First-principles data

Crystal & Symmetry & Case & Theory & Remark & Result \\
\hline
underdense amorphous InGaZnO$_{4}$ of density 5.24 g/cm³ & - & Zn atom (bonded to 4 O; 3.14 Å from the defect) at an O vacancy with one H 2.5 Å away (charge -1; as H on metal; the missing O was bonded to 2 In and 2 Zn; the metals nearest to the vacant site are In at 1.7 Å, Zn at 1.8 Å, In at 2.1 Å, Zn at 2.3 Å and Ga at 3.4 Å) & HSE06 on r2SCAN geometries & such values missed their lab check; a learned potential made the glass; it may ionize in a larger cell; metals trap two of the electrons, and in HSE06 such forms are almost never as stable as charge +1 & ⁶⁷Zn NQCC (C_Q) -24.9 MHz \\
gas-phase protolysis Cu(P(CH3)3)Cp + CH3OH → Cu(P(CH3)3)(CH3O) + CpH & - & - & ωB97X-D3(BJ) & - & Δ$_{r}$S(298 K, 1 bar) 23.3 J/(mol K); ΔZPE of reaction -1.6 kJ/mol \\
zinc-blende silicon carbide & - & Au$_{Si}$ center, 3C polytype, charge 0, spin 3/2, about Td symmetry, nucleus: Si with 4 C at 1.88 to 1.89 Å, 6.18 Å from the atom with the most spin, mean of 12 alike & PBEsol on HSE06 geometries & - & spin density integrated over the atom's Voronoi cell 0.005 electrons \\
reaction 3/7 Mo5Si3(s) + Si3H8(g) → 15/7 MoSi2(s) + 4 H2(g) & - & - & r2SCAN+rVV10//rev-vdW-DF2 & not checked against measurements & ΔE$_{elec}$ of reaction -2.49 eV; Δ$_{r}$G at 200 °C, p$_{i}$ = 1 bar for every gas -3.85 eV; Δ$_{r}$G at 300 °C, p$_{i}$ = 1 bar for every gas -4.09 eV; Δ$_{r}$G at 400 °C, p$_{i}$ = 1 bar for every gas -4.35 eV \\
amorphous multicomponent oxide with In, Ga and Zn cations in a mole ratio of 2:3:1 & - & Ga atom (bonded to 4 O; 3.99 Å from the defect) at an O vacancy holding one H (charge +1; as H on metal; the missing O was bonded to 1 In and 2 Ga; nearest metals Ga at 1.6 Å, In at 2.5 Å, Ga at 2.8 Å, Ga at 2.8 Å and In at 3.2 Å) & r²SCAN & not checked against measurements; a learned potential made the glass; includes a lasting rearrangement of the glass; without the cell's charged background, about 0.2 eV higher per unit of positive charge; with the core hole its sign may differ & Ga 1s binding energy shift without final-state effects, relative to the Ga average in the defect-free film -0.26 eV; defect-induced initial-state shift in the Ga 1s binding energy of the same atom -0.09 eV \\
amorphous multicomponent oxide with In, Ga and Zn cations in a mole ratio of 1:2:1 & - & O atom (bonded to 3 Ga and 1 Zn; to 3 Ga without the defect; 3.24 Å from the defect) at an O vacancy (charge 0; the missing O was bonded to 1 In and 2 Ga; nearest metals Ga at 1.6 Å, In at 1.9 Å, Ga at 2.4 Å, Zn at 2.8 Å and In at 3.6 Å) & r²SCAN & such values missed their lab check; a learned potential made the glass & ¹⁷O NMR quadrupolar coupling parameter C_Q 4.80 MHz; quadrupolar asymmetry 0.75 \\
oxidation by aqueous H$_{2}$SO$_{5}$ of the Si–Si bond in silicon modeled as a SiH(SiH$_{3}$)(OH)–SiH$_{3}$ cluster & - & 3 further explicit waters, etchant at 1 mol/L, its parts already together, multistep oxidation & ωB97M-V/C-PCM//B3LYP-D4 & this method missed its lab check; probably too high, as this functional overestimates saddles with a long O-O bond & Gibbs energy of the second transition state relative to the separated reactants (2 Si-O bonds form, Si-Si breaks, O-O breaks and H transfer, 25 °C) 100.5 kJ/mol \\
amorphous Ga-Zn oxide (Ga:Zn = 1:1) & - & O atom (bonded to 1 Ga and 2 Zn at 1.80 to 1.93 Å), defect-free, quenched sample 5 & HSE06 on r2SCAN geometries & such values missed their lab check; a learned potential made the glass & ¹⁷O NMR quadrupolar coupling parameter C_Q 5.69 MHz \\
IrO2 & P42/mnm & Hf migration by the vacancy mechanism, on Ir's site, paired with a vacancy of Ir & RPBE on r2SCAN geometries & not checked against measurements; a structure wasn't relaxed in its final electronic state & solute–vacancy binding enthalpy at 0 K (positive when the pair is bound) 0.07 eV \\
oxidative addition Ir(acac)(CO)$_{2}$ (g) + GeH$_{4}$ (g) → IrH(GeH$_{3}$)(acac)(CO)$_{2}$ (g) & - & acac: acetylacetonate & r2SCAN-D4//ωB97X-D3(BJ) & the same calculation in ωB97M-V missed its lab check on activation energies & enthalpic barrier at 298 K from infinitely separated reactants along the singlet reaction path 63.7 kJ/mol \\
niobium (Nb) & #229 & Li$_{Nb}$ center & GGA-PBEsol & this method makes the host too soft in shear; a doubtful electronic state; this method missed its lab check & formation energy sensitivity to equibiaxial tensile strain in the (110) plane, ∂E$_{form}$/∂ε 16 meV/%; strain derivative of the defect formation energy under uniaxial tension along [100] 10 meV/% \\
CaMgSi$_{2}$O$_{6}$ glass & - & reaction Si-O + NH3 → Si-NH2 + H-O of one molecule with one Si-O bond, at one 1.6 Å bond picked as typical, with the attacked Si bonded to 4 O, and the leaving O to 1 Si, 1 Mg and 1 Ca at angles of 118° and 144° to the bond & r2SCAN+rVV10 & a learned potential made the glass & calculated Γ-point band gap of the cell before the molecule is introduced 4.63 eV; calculated zone-centre energy gap of the cell before the neighbouring molecule reacts 4.71 eV; calculated band gap E$_{g}$ of the simulation cell (Γ point, product) 4.73 eV \\
gaseous tfac & - & name: the neutral radical of the trifluoroacetylacetonato ligand & binary-encounter-Bethe (BEB) theory on G0W0 levels//ωB97X-D3(BJ) & not checked against measurements & position of the maximum in the electron ionisation cross-section 98 eV \\
gas-phase conversion of Rh(NH$_{2}$)$_{2}$F$_{4}$ to Rh(NH$_{2}$)$_{3}$F$_{3}$ via protonolysis by NH$_{3}$ with release of HF & - & - & ωB97M-V//ωB97X-D3(BJ) & this method missed its lab check on activation energies & ΔH‡ for the quartet channel at T = 298 K referenced to the isolated reactants 23.7 kJ/mol \\
clean Ru(0001) & - & band of the symmetric B-Cl stretch of Cl bonded to B and Ru (mixed with the Ru-B stretch of B bonded to two Cl and three Ru; one mode per cell) at the reacting site after the step BCl3 → BCl2* + Cl*, 1.0 nm² cell & GGA-PBEsol & such values missed their lab check in r2SCAN+rVV10; the product may have lower forms & band position (harmonic approximation) 309 1/cm \\
(32$\bar{5}$4) twinning boundary in the WC-type phase of TaN & - & - & LDA + Landauer transport & the same calculation in r2SCAN missed its lab check on pure metals' clean boundaries; sensitive to the cell, as the crystal has few channels; its magnetic state is unsure & RA 32.5 fΩ m²; average probability of electron reflection 57.8 %; Landauer conductance per unit cross-sectional area 0.01781 ×10¹⁵ S/m² \\
the aqueous cleavage of the Si-O bond of Si(OH)3-OSi(OH)3 (a cluster model of SiO2) by H3PO4 & - & 4 further explicit waters, etchant at 1 mol/L, associative path & ωB97M-V/SMD//B3LYP-D4 & this method missed its lab check & Gibbs energy of activation at 25 °C taken as the largest increase from the reactants or any preceding minimum 75.0 kJ/mol; log₁₀(k$_{TST}$/s⁻¹) per bond (25 °C, [etchant] = 1 M) -0.3; dilute-limit log k at 25 °C (k = second-order Eyring rate constant per bond in M⁻¹ s⁻¹) -0.3 \\
shorted FeCAP made of (001)-oriented Pca21 Hf$_{0.5}$Zr$_{0.5}$O$_{2}$ and (111)-oriented, titanium-terminated TiN electrodes & - & 8 cation planes thick, ordered alloy, rock-salt TiN strained to fit the film, abrupt single-domain model, polarization counted from cubic fluorite, with 1/2 O removed and 1/2 F added for each outermost cation at its top interface & RPBE on r2SCAN+rVV10 geometries & not checked against measurements & change in mean electron barrier of both interfaces on polarization reversal (P$_{up}$ − P$_{down}$) 0.17 eV; E$_{up}$ − E$_{down}$ per unit area -0.22 J m-2 \\
Al$_{3}$Hf & #139 & free-standing (101) nanofilm (thickness 1.16 nm), D022 structure, 13 atomic layers, both faces Al-terminated and cut 0.90 Å above the next Al layer, 300 K, current along [010] & PBEsol + non-self-consistent spin-orbit coupling on rescaled r2SCAN geometries & not checked against measurements; partly reconstructed from the ideal cut & Sharvin conductance per unit width 5.42 G₀/nm; area-normalized ballistic conductance 0.361 ×10¹⁵ S/m²; conductance per unit cross section relative to bulk in the ballistic limit 0.703; conductivity relative to bulk at the same constant relaxation time 0.587 \\
NiF$_{2}$ (110) & - & ligand transfer F* + AlCl(CH3)2 → Cl* + AlF(CH3)2, which hands Cl to a top Ni atom (originally bonded to 5 F), 1.20 nm² cell & ωB97M-V//r2SCAN+rVV10 & r2SCAN+rVV10 missed its lab check on barriers; no saddle was found; the ligand ends on another atom & ΔE‡ relative to the adsorbed state 1.70 eV \\
clean anatase TiO$_{2}$(101) surface & - & N atom (bonded to 2 H and N, and to Ti of the surface) of intact adsorbed N2H4, coverage 0.86 per nm² & r2SCAN ΔSCF on r2SCAN+rVV10 geometries & not checked against measurements & N 1s core-level shift (CLS) from the line of N with bonds to 2 H and to N in gas-phase N$_{2}$H$_{4}$ 0.22 eV; initial-state N 1s binding energy shift with respect to N bound to 2 H and another N in gaseous N$_{2}$H$_{4}$ 2.30 eV; N 1s final-state shift vs. N with 2 H and one N as nearest neighbors in N$_{2}$H$_{4}$ vapor -2.08 eV \\
ferroelectric orthorhombic hafnia & - & (C$_{O}$–V$_{O}$) defect complex, charge +1, spin 1/2, on the O site with 4 Hf at a mean 2.18 Å and the O site with 4 Hf at a mean 2.18 Å, about C1 symmetry, nucleus: Hf with 7 O at 2.02 to 2.25 Å, 4.45 Å from the atom with the most spin & PBEsol on HSE06 geometries & this charge is never the stable one; the electron may be partly the host's own; the isotropic part lacks core polarization & A$_{iso}$(¹⁷⁷Hf) 21.2 MHz; dipolar ¹⁷⁷Hf hyperfine coupling constant T (A∥ = a$_{iso}$ + 2T) 1.92 MHz \\
amorphous indium-zinc oxide (1:3 In:Zn) & - & Zn atom (bonded to 4 O; 2.74 Å from the defect) at interstitial H (charge -1; as H on metal; nearest metals Zn at 1.6 Å, Zn at 2.4 Å, Zn at 2.4 Å, Zn at 2.7 Å and Zn at 3.2 Å) & r²SCAN & such values missed their lab check; a learned potential made the glass; usually not the lowest form at this charge; includes a lasting rearrangement of the glass & ⁶⁷Zn NQCC (C_Q) 21.5 MHz; quadrupolar asymmetry 0.69 \\
Si DB (3 N back-bonds) with Sb on the Si site, Si$_{3}$N$_{4}$ on polar Al$_{0.25}$Ga$_{0.75}$N, near-interface & - & 5.1 Å into the amorphous Si3N4 from interface 2, the N face, (000-1), of Al0.25Ga0.75N against Si3N4 & TASK & one site in one model; one charge is only metastable; the glass itself may hold the carrier; involves a charge at which the stack's own anions bond to each other; its depth differs with its charge; the same calculation in HSE06 missed its lab check & thermodynamic charge-state transition energy (+2/0) from the valence band top of Al$_{0.25}$Ga$_{0.75}$N 0.49 eV \\
sphalerite-structure AlN:(Sr,Sn) with 25 at.% Sr and 25 at.% Sn relative to all cations & - & stress-free, one quasi-random Al24Sr12Sn12N48 cell & HSE06 on r2SCAN+rVV10 geometries & not checked against measurements & VBO vs. wurtzite phase, anion-site alignment -0.08 eV; CBO with respect to the wurtzite phase (anion-aligned, positive if higher than in wurtzite) -0.02 eV \\
Ni$_{2}$Al$_{3}$ & #164 & vacancy-assisted osmium migration, on Ni's site, paired with a vacancy of Ni, rich limits set by the pure elements or spontaneous vacancies, ignoring other compounds & r²SCAN & this method missed its lab check; diffusion in real samples may be far faster & Ni-rich activation energy for diffusion via equilibrium vacancies 4.88 eV; Al-rich activation energy for diffusion via equilibrium vacancies 3.29 eV \\
zinc-blende gallium antimonide & - & (V$_{Sb}$–H$_{i}$) defect complex, charge 0, atom: Sb with 4 Ga at 2.61 to 2.69 Å, 4.4 Å from the defect & PBEsol ΔSCF on r2SCAN geometries & such values missed their lab check, which had only other elements; one k-point can split like atoms by about 0.3 eV & Sb 3d XPS chemical shift relative to the defect-free host 0.10 eV \\
the aqueous cleavage of the In-O bond of [In(OH)3-OSi(OH)3]⁻ (a cluster model of a silicate of In) by HCl & - & 3 further explicit waters, etchant at 1 mol/L, its parts already together, a path on which the metal first binds the new group & r2SCAN-D4/SMD//B3LYP-D4 & this method missed its lab check; the metal has fewer neighbors than in many solids, so may react far more easily than its film; the metal may hold too few waters; ωB97M-V's barriers on metals are below measured ones; forms with a further bridge, which can be much lower, were left out & Gibbs energy of activation at 25 °C taken as the largest increase from the reactants or any preceding minimum 19.2 kJ/mol; lg(k/s⁻¹) per bond from Eyring theory at 25 °C and c(preassociated etchant) = 1 mol/L 9.4 \\
adsorbate-free amorphous Al$_{2}$O$_{3}$ & - & etch step *AlF2 + HF(g) → *AlF2-F + H (on 1 O), where F is shared with Al (HF splitting its H-F bond; once the site has reacted with 2 HF), at a site with one Al that starts bonded to F at 1.67, F at 1.75, O at 1.87, O at 1.89 and O at 1.94 Å, 1.11 nm² cell & rev-vdW-DF2//r2SCAN+rVV10 & not checked against measurements; one patch of a glass that a learned potential made; other bonds change too & E$_{product}$,min − E$_{reactants}$ for the same dissociation, product bonding not necessarily as written -1.71 eV \\
β-gallium(III) oxide & - & (N$_{O}$–Zn$_{Ga}$) defect complex, charge 0, on the O site with 3 Ga at 1.84 to 1.94 Å and the Ga site with 4 O at 1.84 to 1.87 Å, atom: Ga with 3 O at 1.84 to 1.87 Å and 1 N at 1.93 Å, 1.9 Å from the defect & HSE06 ΔSCF on r2SCAN geometries & such values missed their lab check, which had only other elements & Ga 2p core-level shift relative to the same site in the perfect crystal -0.04 eV; Ga 2p XPS chemical shift vs. the mean of all gallium sites in the defect-free crystal 0.00 eV \\
amorphous indium-zinc oxide (1:2 In:Zn) & - & O atom (neighbours Zn at 2.01 Å (which has 4 O), Zn at 2.01 Å (4 O), Zn at 2.04 Å (4 O), In at 2.21 Å (6 O)), defect-free, quenched sample 7 & r²SCAN & not checked against measurements; a learned potential made the glass & O 1s binding energy shift without final-state effects, relative to the O average in the defect-free film 0.26 eV \\
aluminum arsenide (AlAs) & #216 & in compression along [110], other stresses relaxed & r²SCAN & - & transverse strain ε$_{⊥}$ orthogonal to [001] and the load under an applied compressive strain of 0.8% 0.0 %; transverse strain ε$_{⊥}$ orthogonal to [001] and the load under an applied compressive strain of 2% 0.0 %; transverse strain ε$_{⊥}$ orthogonal to [001] and the load under an applied compressive strain of 4% 0.1 %; transverse strain ε$_{⊥}$ orthogonal to [001] and the load under an applied compressive strain of 6% 0.1 %; transverse strain ε$_{⊥}$ orthogonal to [001] and the load under an applied compressive strain of 8% 0.2 %; transverse strain ε$_{⊥}$ orthogonal to [001] and the load under an applied compressive strain of 10% 0.3 % \\